First-principles data

GFN1-xTB (tight binding) gives orthorhombic B4NP2As (Amm2, no. 38) (at 8 GPa) an average volume per atom of 10.4 A^3/atom.